DFT results

Task: estimate the r2SCAN + harmonic transition-state theory result for interstitial oxygen (O(i)) diffusion in titanium carbide TiC (Fm-3m) (O_C at rest (C ejected), p(H2O) = p(H2) = 1 bar, infinite dilution, compound formation suppressed) (remark: not checked against measurements; a lower path may have been missed).
Answer: log₁₀ of the permeability Φ (atoms m⁻¹ s⁻¹) at 100 °C -53.8, log₁₀ of the permeability Φ (atoms m⁻¹ s⁻¹) at 400 °C -21.0 and log₁₀ of the permeability Φ (atoms m⁻¹ s⁻¹) at 800 °C -5.6

Task: estimate the r2SCAN + harmonic transition-state theory result for interstitial sulfur (S(i)) diffusion in W (Pm-3n) (H2S and H2 partial pressures of 1 bar each, dilute-solution approximation, compound formation neglected) (remark: not checked against measurements).
Answer: log₁₀ of the permeability Φ (atoms m⁻¹ s⁻¹) at 100 °C -48.7, log₁₀ of the permeability Φ (atoms m⁻¹ s⁻¹) at 400 °C -18.2 and log₁₀ of the permeability Φ (atoms m⁻¹ s⁻¹) at 800 °C -4.0

Q: What does PBEsol + harmonic transition-state theory on rescaled r2SCAN geometries and vibrations give for interstitial carbon (C(i)) diffusion in titanium silicide TiSi2 (Cmcm) (parallel to [001], where diffusion is fastest, CH4 and H2 partial pressures of 1 bar each, dilute-solution approximation, ignoring compound formation) (remark: not checked against measurements)?
A: The log₁₀ of the permeability Φ (atoms m⁻¹ s⁻¹) at 100 °C is -41.2, the log₁₀ of the permeability Φ (atoms m⁻¹ s⁻¹) at 400 °C is -10.4 and the log₁₀ of the permeability Φ (atoms m⁻¹ s⁻¹) at 800 °C is 4.1.

Q: What does PBEsol + harmonic transition-state theory on rescaled r2SCAN geometries and vibrations give for interstitial phosphorus (P(i)) diffusion in iridium silicide IrSi (Pnma) (P on the Si site with that atom kicked out in the ground state, along the fastest diffusion direction, [010], at 1 bar P2, assuming a dilute solution and no compound formation) (remark: not checked against measurements; the lowest interstitial has a host atom off its site, which may take a high barrier to reach; in the undisturbed crystal it would dissolve less, bind to vacancies more strongly and perhaps move faster; one saddle of the network is mostly a move of host atoms, with an assumed prefactor; one hop wasn't confirmed by a DFT saddle, so a barrier may be higher)?
A: The log₁₀ of the permeability Φ (atoms m⁻¹ s⁻¹) at 100 °C is -11.3, the log₁₀ of the permeability Φ (atoms m⁻¹ s⁻¹) at 400 °C is 1.3 and the log₁₀ of the permeability Φ (atoms m⁻¹ s⁻¹) at 800 °C is 7.2.